Computed values

Within revPBE, hexagonal tungsten trioxide [P6/mmm, #191] (remark: doubtful: it includes the strain energy of another functional's geometry) is found to have an E − E(P4/ncc) of 26.35 meV/atom.